compound	symmetry	case	theory	result	experiment
Na2ZnBr4	Pnma	-	HSE06	calculated VBM–CBM gap 5.1 eV	-
YbBe2Si2	I4/mmm, No. 139	-	r²SCAN	crystal density 5.72 g/cm^3; decomposition energy ΔEd (compound minus competing phases) 28 meV/atom; atomisation energy per atom 4.14 eV atom⁻¹; total DOS at the Fermi energy 0.24 per eV per atom	-
AlTi2O5	Cmcm, No. 63	-	r²SCAN	formation enthalpy -3.2 eV atom⁻¹	-
LaAu3	P63/mmc, No. 194	-	r2SCAN+rVV10	crystal density 13.67 g/cm^3; atomisation energy per atom 4.63 eV atom⁻¹; total DOS at the Fermi energy 0.39 per eV per atom	-
Er2CBi	P63/mmc, No. 194	-	r²SCAN	crystal density 10.55 g/cm^3; decomposition energy ΔEd (compound minus competing phases) 10 meV/atom; total DOS at the Fermi energy 0.25 per eV per atom	-
NaInO2	R-3m	-	r2SCAN, averaged at 300 K	avg. mh* 2.94 m_0	-
CaRe2O8	C2/m, No. 12	-	r²SCAN	formation enthalpy -2.2 eV atom⁻¹	-
Sc2CuGe2	C2/m, No. 12	-	r²SCAN	crystal density 5.70 g/cm^3; atomisation energy per atom 4.68 eV atom⁻¹; total DOS at the Fermi energy 0.467 per eV per atom	-
TlAuCl4	C2/c	-	r2SCAN+rVV10	static dielectric constant κ 9	-
NbTeCl	R3m, No. 160	gap: HSE06, wavelength: 589, thickness: 500	r2SCAN+rVV10 with independent particles and HSE06's gap, at long wavelengths	independent-particle refractive index in the long-wavelength limit 3.34; IPA birefringence Δn(0) in the static limit 0.874	-
YNiB2	Pnma	-	r²SCAN	crystal density 6.01 g/cm^3; decomposition energy ΔEd (compound minus competing phases) 121 meV/atom; atomisation energy per atom 5.78 eV atom⁻¹; total DOS at the Fermi energy 0.51 per eV per atom	-
dolomite-type SrMg(CO3)2	-	-	r²SCAN	magnetic moment per atom 0.0 μ_B/atom	-
RbYO2	R-3m, No. 166	-	the Bethe-Salpeter equation (on r2SCAN's bands, from G0W0's gap)	calculated optical gap (first bright exciton, based on the G₀W₀ band gap) 5.55 eV	-
Lu2Cd3Sn3	R-3m, No. 166	-	r2SCAN+rVV10	crystal density 9.44 g/cm^3; decomposition energy ΔEd (compound minus competing phases) 56 meV/atom; atomisation energy per atom 3.30 eV atom⁻¹; total DOS at the Fermi energy 0.41 per eV per atom	-
LiScBr4	P2/c, No. 13	-	r²SCAN	static dielectric constant κ 11	-
KHF2	Pnnm, No. 58	-	HSE06	calculated Eg^dir 8.85 eV; crystal density 1.95 g/cm^3; decomposition energy ΔEd (compound minus competing phases) -43 meV/atom	KHF2 (tetragonal, I4/mcm): density = 2.37 g/cm³ (298 K)